Within r2SCAN+rVV10, the reaction Al-O + NH3 → Al-NH2 + H-O of one molecule with one Al-O bond in Al2O3 (amorphous) (for one representative 1.82 Å Al–O bond, attacked Al coordinated by 5 O, leaving O by 3 Al, at 118° and 132° to the breaking bond) (remark: barely checked against measurements; a learned potential made the glass; other bonds change too; probably about 0.2 eV too low, to judge by coupled cluster on molecules; the search is unsure in glasses with a metal; includes the molecule's move from another atom, where it may react more easily; the attacked bond doesn't fully break) is found to have a barrier to reaction from the molecule's energetically most favourable state beside the bond of 0.75 eV.
Within RPBE//r2SCAN+rVV10, the reaction Br* + H* → HBr(g) (recombinative desorption) at the two atoms of one dimer (Ge-Br and Ge-H) on Si(001) 2×1 surface without co-adsorbates (cell cross-section 2.36 nm² parallel to the surface) (remark: r2SCAN+rVV10 missed its lab check on barriers; no saddle was found) is found to have a ΔE‡ of 1.47 eV.
Within optB88-vdW//r2SCAN+rVV10, the reaction Si3H8 → SiH(SiH3)2* + H* (opening one of the surface's Si-Si bonds) on Si(100)-(2×1), with one H on each dimer atom (1.18 nm² cell) (remark: r2SCAN+rVV10 missed its lab check on barriers) is found to have an activation barrier from the adsorbed state of 2.18 eV and an ETS relative to the separated reactants of 1.59 eV.
Within HSE06-D3(BJ)//r2SCAN+rVV10, the reaction PH2C(CH3)3(g) → PHC(CH3)3* + H* (dissociative adsorption) at the two atoms of one dimer (bare Ge and bare Ge) on Ge(001)-(2×1) with all other surface sites capped by H (cell cross-section 2.56 nm² parallel to the surface) (remark: r2SCAN+rVV10 missed its lab check on barriers) is found to have an activation energy from the adsorbed state of 0.91 eV, an ETS relative to separated reactants of -0.75 eV and a reverse barrier height Eb,rev of 1.28 eV.